Calculated properties

SrRuSi [P4/nmm] by r2SCAN => quadrupole coupling size (Ru) 109 MHz, highest NQR line (Ru) 32.8 MHz, field gradient Vzz (Si) 2.84 ×10²¹ V/m², field gradient's asymmetry (Si) 0.00